{"formula": "H-terminated Ge(100)-(2×1) with one H per dimer atom", "case": "reaction Ge-H* + SiH(NMe2)3 → Ge-NMe2* + SiH2(NMe2)2 (ligand's swap with surface hydrogen), 1.28 nm² cell", "xc": "r2SCAN+rVV10", "zero-point vibrational contribution to the activation energy out of the adsorbed precursor state [eV]": 0.03, "difference in zero-point energy between the transition state and the separated reactants [eV]": 0.04, "ZPE(adsorbed state before reaction) − ZPE(separated reactants) [eV]": 0.01, "zero-point vibrational contribution to the energy of reaction, from isolated reactants to isolated products [eV]": 0.00}